Simulation summary

B3LYP-D4/C-PCM run on first transition state in the aqueous cleavage of the Si-Br bond of Si(SiH3)3-Br (a cluster model of silicon after a halogen's etch) by H3PO4, 3 further explicit waters, etchant at 1 mol/L, associative path; at this point: Si-O forms finished: length of the Si–Br bond to the leaving group = 2.479 Å, unsigned wavenumber of the imaginary mode = 58 cm^-1, forming Si–O bond distance = 2.216 Å, angle between the incoming and leaving groups at the reaction center = 176 °
PBEsol (partly with r2SCAN force constants) + T-matrix and Boltzmann transport run on beta-silicon nitride, tin substitutional on silicon (Sn_Si), q = -2, Sn relaxed into a vacancy–Sn_i-like complex, phonon–electron scattering omitted, n_def = 1 × 10^20 cm^-3 (remark: the same calculation in r2SCAN missed its lab check on dopants that give free carriers; the defect's scattering is probably a little low; this method makes the pure crystal's conductivity far too high) finished: lattice thermal conductivity perpendicular to the c axis at room temperature = 42.9 W/(m K), phonon thermal conductivity parallel to the c-axis at room temperature = 74.2 W/(m K)
r2SCAN+rVV10 run on OSG (SiCOH) with one methyl group per three Si atoms (modeled as Si30C10O55H30), reaction Si-CH3 + H2 → Si-H + CH4 of one molecule with one Si-CH3 bond, molecule alongside one representative 1.83 Å linkage but not yet reacted, for attack on Si (linked to 3 O, 1 C) with C leaving (linked to 3 H, 1 Si, at 110°/111°/112° to the bond) (remark: the glass is a bond-switching model) finished: Bader charge on Si at the site of attack = 3.16 e, Bader charge on the leaving C atom = -0.73 e, Bader charge q of the attacking H from the incoming molecule = 0.03 e, net atomic charge of the transferred H from Bader analysis = -0.03 e
RPBE-D3//r2SCAN+rVV10 run on BF3 adsorbate on the clean (110) face of rutile-structured TiO2, coverage 0.87 per nm², reacted: split into BF2 (on O) and F (on Ti), 1 B-F bond opened (remark: not checked against measurements; depends on the slab's thickness; other products may be lower) finished: reaction energy for chemisorption from the gas, with reaction at the surface (negative = exothermic) = -1.11 eV
PBEsol ΔSCF on r2SCAN geometries run on amorphous ZrO2 between TiN(001) electrodes with 5.2 more O per nm², Ti atom (bonded to 3 O at 1.92 to 2.08 Å and 4 N at 2.24 to 2.37 Å; bonded to the added O; 0.6 Å outside the electrode's outer plane) at interstitial O (1.7 Å into the amorphous ZrO2 from the electrode's outer plane) in a stack (remark: atoms' shifts narrowly missed their lab check; one small model of the interface; includes a wider rearrangement of the stack; atoms move off their sites) finished: XPS binding energy of Ti 2p3/2 with respect to the Fermi level, calibrated to a single experimental line = 456.72 eV, E_B(Ti 2p) − mean E_B(Ti 2p, defect-free electrode interior) = 1.19 eV, initial-state contribution to the Ti 2p core-level shift relative to the mean line position inside the electrode without the defect = 1.11 eV, screening term of ΔBE(Ti 2p) vs. avg. BE inside the electrode without the defect = 0.08 eV
scalar-relativistic r2SCAN run on single gas-phase pair of neutral Rh and Ta atoms, lowest electronic state found, unrestricted calculation finished: expectation value of the S² operator with the atoms 1.4 Å apart = 2.01, expectation value of the S² operator with the atoms 1.5 Å apart = 2.01, expectation value of the S² operator with the atoms 1.6 Å apart = 2.02, expectation value of the S² operator with the atoms 1.8 Å apart = 2.02, expectation value of the S² operator with the atoms 2 Å apart = 2.02
LAK on r2SCAN geometries run on amorphous ternary oxide containing indium and gallium in a mole ratio of 3 to 1, H atom (neighbours In at 1.77 Å (which has 4 O), In at 2.05 Å (5 O); nearest O at 2.62 and 2.76 Å) at interstitial H (charge -1; as H on metal; nearest metals In at 1.8 Å, In at 2.0 Å, Ga at 3.3 Å, Ga at 3.4 Å and Ga at 3.5 Å) (remark: such values missed their lab check, which had only other elements; a learned potential made the glass; usually not the lowest form at this charge; includes a lasting rearrangement of the glass) finished: C_Q(²H) = 0.058 MHz, quadrupole asymmetry parameter η = 0.44
DFT-HSE06 run on wurtzite GaN in P63mc, Al on Ga's site next to a vacancy of Ga, charge -1, spin 1, about C1 symmetry, nucleus: Ga with 4 N at 1.92 to 1.96 Å, 1.92 Å from the atom with the most spin, the highest in isotropic coupling's size of 3 such finished: ⁶⁹Ga quadrupolar coupling constant C_Q = 11.5 MHz, η = 0.73, Voronoi atomic spin population ρ = -0.005 electrons, integrated s spin density inside the atomic PAW sphere = -0.006 electrons, l = 1 component of the spin population in the atom's PAW sphere = -0.011 electrons, d contribution to the site's PAW-sphere spin magnetisation = 0.009 electrons